DFT results

Within r2SCAN meta-GGA, hexagonal Mg$_{2}$CoGa in P6$_{3}$/mmc is found to have a resistivity × MFP, worst axis of 38.1 ×10⁻¹⁶ Ω m².
monoclinic CoNb$_{2}$Se$_{6}$ in C2/m was studied in r²SCAN+rVV10, where its average Co Bader charge equals 0.49 e, its average Nb Bader charge equals 1.64 e and its average Se Bader charge equals -0.63 e.
orthorhombic HfTa$_{2}$Sb in Cmcm was studied in r2SCAN meta-GGA, where its K$_{0}$ equals 163 GPa.
PbScInBr6 in P312 was studied in r²SCAN+rVV10 shifted to the HSE06 gap, where its ordinary refractive index at 589 nm equals 2.21 and its refractive index n in the crystallographic c direction at λ = 589 nm equals 2.15.
Within r2SCAN meta-GGA, alpha-silicon nitride is found to have a K$_{0}$ of 240 GPa. As measured, it has a bulk modulus of 248 GPa (α, polycrystal).
Within r²SCAN+rVV10, hexagonal Y$_{6}$IrSb$_{2}$ in P$\bar{6}$2m is found to have an average volume per atom of 27 Å³ per atom.
Within r2SCAN meta-GGA, CaRuSi3 in I4mm is found to have an absorptive part of the interband relative permittivity at 0.5 eV of 93, an absorptive part of the interband relative permittivity at 0.75 eV of 69, an absorptive part of the interband relative permittivity at 1 eV of 37, an absorptive part of the interband relative permittivity at 1.25 eV of 26, an absorptive part of the interband relative permittivity at 1.5 eV of 26 and an absorptive part of the interband relative permittivity at 2 eV of 17.
monoclinic SrMnCl$_{6}$ in C2/c was studied in r²SCAN+U+rVV10, where its number of electrons in occupied 3d states per Mn atom equals 5.0, its occupied Mn 3d band center relative to the valence band maximum equals -3.91 eV, its number of electrons in occupied 3p states per Cl atom equals 5.5 and its occupied Cl 3p band center relative to the valence band maximum equals -1.79 eV.
Within r2SCAN meta-GGA, tetragonal Sc$_{3}$HfNi$_{4}$ in I4/mmm is found to have an average volume per atom of 16 Å³ per atom.
Within r²SCAN+U, Sr2FeTiO6 in P4/mmm is found to have an on-site magnetic moment m_Fe of 3.48 μ_B.
Within r2SCAN meta-GGA, tetragonal CaPt$_{2}$In$_{7}$ in I4/mmm is found to have a bare Drude plasma energy of 5.97 eV, a minimum unscreened plasma energy over polarizations of 5.15 eV, a lowest plasmon energy ħω_pl of 12.16 eV, a LSPR quality factor −ε′/ε″ (λ = 633 nm) of 0.58, an absorptance averaged over the solar spectrum in the opaque limit of 25 % and a VLT (10 nm film) of 23 %.
Within r²SCAN+rVV10, Y6BiSe4 in Cmcm is found to have a resistivity × MFP, worst axis of 38.0 ×10⁻¹⁶ Ω m².
rhombohedral ordered Na$_{0.5}$Li$_{0.5}$PdF$_{3}$ in R3 was studied in r2SCAN meta-GGA, where its theoretical minimum direct energy gap equals 2.12 eV.
Within r²SCAN+U, hexagonal Na$_{3}$SmMn$_{3}$O$_{3}$(AsO$_{4}$)$_{3}$ in P6$_{3}$/m is found to have a m$_{e}$* (DOS) of 3.8 mₑ, an effective DOS N$_{c}$ (T = 300 K) of 1.8e+20 cm⁻³, a ΔE to next CB (same spin) of 0.00 eV, a ΔE from CBM to opposite-spin CBM of 1.47 eV, a hole eff. mass of 5.6 mₑ and a hole DOS effective mass of 4.8 mₑ.
orthorhombic SrLaNi2 in Amm2 was studied in r2SCAN meta-GGA, where its average Sr Bader charge equals 1.21 e, its average La Bader charge equals 1.10 e and its average Ni Bader charge equals -1.15 e.
monoclinic AuNpI$_{5}$ in C2/c was studied in r²SCAN+rVV10, where its formation energy equals -0.7 eV atom⁻¹.